Within DFT-r2SCAN, Ba2Au7Ga2 in C2/m, monoclinic is found to have an absorption of a small sphere in water (400 to 700 nm) of 22 μm²/μm³ and an absorption of a small sphere in water (700 to 1350 nm) of 6.3 μm²/μm³. Within DFT-r2SCAN, Ti4GaSnN2 in P-6m2 is found to have an absorption of a small sphere in water (400 to 700 nm) of 15 μm²/μm³ and an absorption of a small sphere in water (700 to 1350 nm) of 5.8 μm²/μm³. Within DFT-r2SCAN, Ti3Ga4 in I4/mmm, tetragonal is found to have an absorption of a small sphere in water (400 to 700 nm) of 13 μm²/μm³ and an absorption of a small sphere in water (700 to 1350 nm) of 5.9 μm²/μm³. LaZn11Ga in C2/m was studied in DFT-r2SCAN, where its absorption of a small sphere in water (400 to 700 nm) equals 8.2 μm²/μm³ and its absorption of a small sphere in water (700 to 1350 nm) equals 2.6 μm²/μm³. La2Ir7 in R-3m, rhombohedral was studied in DFT-r2SCAN, where its absorption of a small sphere in water (400 to 700 nm) equals 12 μm²/μm³ and its absorption of a small sphere in water (700 to 1350 nm) equals 3.4 μm²/μm³. Within DFT-r2SCAN, Mn2Co2IrPtGa2 in P-4m2, tetragonal is found to have an absorption of a small sphere in water (400 to 700 nm) of 10 μm²/μm³ and an absorption of a small sphere in water (700 to 1350 nm) of 7.6 μm²/μm³. Within DFT-r2SCAN, BaCoRuAs2 in I-4m2, tetragonal is found to have an absorption of a small sphere in water (400 to 700 nm) of 18 μm²/μm³ and an absorption of a small sphere in water (700 to 1350 nm) of 6.3 μm²/μm³. Ti2Ni2SnSb in R3m, rhombohedral was studied in DFT-r2SCAN, where its absorption of a small sphere in water (400 to 700 nm) equals 9.4 μm²/μm³ and its absorption of a small sphere in water (700 to 1350 nm) equals 1.6 μm²/μm³. Within DFT-r2SCAN, Sc6SiAs2Se3 in C2/m, monoclinic is found to have an absorption of a small sphere in water (400 to 700 nm) of 15 μm²/μm³ and an absorption of a small sphere in water (700 to 1350 nm) of 9.8 μm²/μm³. Within DFT-r2SCAN, CuRhIrS4 in Imma, orthorhombic is found to have an absorption of a small sphere in water (400 to 700 nm) of 10 μm²/μm³ and an absorption of a small sphere in water (700 to 1350 nm) of 5.3 μm²/μm³. Within DFT-r2SCAN, Y3Pt2Al9 in Immm is found to have an absorption of a small sphere in water (400 to 700 nm) of 13 μm²/μm³ and an absorption of a small sphere in water (700 to 1350 nm) of 4.7 μm²/μm³. CaAgGa6 in P4/mmm, tetragonal was studied in DFT-r2SCAN, where its absorption of a small sphere in water (400 to 700 nm) equals 11 μm²/μm³ and its absorption of a small sphere in water (700 to 1350 nm) equals 4.2 μm²/μm³. Ba2Al3Si2 in C2/m, monoclinic was studied in DFT-r2SCAN, where its absorption of a small sphere in water (400 to 700 nm) equals 11 μm²/μm³ and its absorption of a small sphere in water (700 to 1350 nm) equals 5.1 μm²/μm³. Within DFT-r2SCAN, PtVS2 in P63/mmc, hexagonal is found to have an absorption of a small sphere in water (400 to 700 nm) of 13 μm²/μm³ and an absorption of a small sphere in water (700 to 1350 nm) of 5.9 μm²/μm³. Within DFT-r2SCAN, MnIrPtGa in I-4m2, tetragonal is found to have an absorption of a small sphere in water (400 to 700 nm) of 10 μm²/μm³ and an absorption of a small sphere in water (700 to 1350 nm) of 3.6 μm²/μm³. Au5Bi2Sb2 in C2/m, monoclinic was studied in r2SCAN+rVV10, where its absorption of a small sphere in water (400 to 700 nm) equals 14 μm²/μm³ and its absorption of a small sphere in water (700 to 1350 nm) equals 2.8 μm²/μm³. Within DFT-r2SCAN, LaAgGa6 in P4/mmm, tetragonal is found to have an absorption of a small sphere in water (400 to 700 nm) of 11 μm²/μm³ and an absorption of a small sphere in water (700 to 1350 nm) of 4.2 μm²/μm³. Within DFT-r2SCAN, Sr2Pt2Ge in C2/c is found to have an absorption of a small sphere in water (400 to 700 nm) of 20 μm²/μm³ and an absorption of a small sphere in water (700 to 1350 nm) of 4.8 μm²/μm³. Within DFT-r2SCAN, La4Ni2Ga5 in P2/m, monoclinic is found to have an absorption of a small sphere in water (400 to 700 nm) of 17 μm²/μm³ and an absorption of a small sphere in water (700 to 1350 nm) of 5.4 μm²/μm³. WMo5Rh6 in Cmmm, orthorhombic was studied in DFT-r2SCAN, where its absorption of a small sphere in water (400 to 700 nm) equals 7.2 μm²/μm³ and its absorption of a small sphere in water (700 to 1350 nm) equals 2.9 μm²/μm³. Within DFT-r2SCAN, TaVCrRu in F-43m, cubic is found to have an absorption of a small sphere in water (400 to 700 nm) of 9.1 μm²/μm³ and an absorption of a small sphere in water (700 to 1350 nm) of 2.1 μm²/μm³. Within DFT-r2SCAN, Mg2ZnAl2 in C2/c, monoclinic is found to have an absorption of a small sphere in water (400 to 700 nm) of 6.8 μm²/μm³ and an absorption of a small sphere in water (700 to 1350 nm) of 2.0 μm²/μm³. Within DFT-r2SCAN, SrLaCu10 in Pmmm, orthorhombic is found to have an absorption of a small sphere in water (400 to 700 nm) of 26 μm²/μm³ and an absorption of a small sphere in water (700 to 1350 nm) of 3.9 μm²/μm³. LaZn3Ga in I4mm, tetragonal was studied in DFT-r2SCAN, where its absorption of a small sphere in water (400 to 700 nm) equals 16 μm²/μm³ and its absorption of a small sphere in water (700 to 1350 nm) equals 6.5 μm²/μm³. Within DFT-r2SCAN, NdAgPb in P63mc, hexagonal is found to have an absorption of a small sphere in water (400 to 700 nm) of 12 μm²/μm³ and an absorption of a small sphere in water (700 to 1350 nm) of 2.9 μm²/μm³. La2Pd3AlSi4 in P-4m2, tetragonal was studied in DFT-r2SCAN, where its absorption of a small sphere in water (400 to 700 nm) equals 16 μm²/μm³ and its absorption of a small sphere in water (700 to 1350 nm) equals 7.2 μm²/μm³. Within DFT-r2SCAN, MgPdAgGe in F-43m, cubic is found to have an absorption of a small sphere in water (400 to 700 nm) of 15 μm²/μm³ and an absorption of a small sphere in water (700 to 1350 nm) of 9.4 μm²/μm³. VRu2Zn in Fm-3m, cubic was studied in DFT-r2SCAN, where its absorption of a small sphere in water (400 to 700 nm) equals 5.3 μm²/μm³ and its absorption of a small sphere in water (700 to 1350 nm) equals 2.0 μm²/μm³. AgNiTe in F-43m was studied in DFT-r2SCAN, where its absorption of a small sphere in water (400 to 700 nm) equals 14 μm²/μm³ and its absorption of a small sphere in water (700 to 1350 nm) equals 13 μm²/μm³. Within DFT-r2SCAN, Ba2Ga3Al4Ge in P-4m2, tetragonal is found to have an absorption of a small sphere in water (400 to 700 nm) of 11 μm²/μm³ and an absorption of a small sphere in water (700 to 1350 nm) of 4.7 μm²/μm³. Within r2SCAN+rVV10, BaAg2TeSe4 in I222 is found to have an absorption of a small sphere in water (400 to 700 nm) of 13 μm²/μm³ and an absorption of a small sphere in water (700 to 1350 nm) of 3.6 μm²/μm³. Zr2IrAl3 in R-3m, rhombohedral was studied in DFT-r2SCAN, where its absorption of a small sphere in water (400 to 700 nm) equals 18 μm²/μm³ and its absorption of a small sphere in water (700 to 1350 nm) equals 4.6 μm²/μm³.